Calculated properties

1. Cs2AuCuO2 in C2/m, (010) surface, 8.7 Å film: DFT (PBEsol) EA 1.69 eV
2. orthorhombic Se4 Sn1 Zr1(110) slab in Imma, no. 74, 5.4 Å film: DFT (PBE) EA 4.92 eV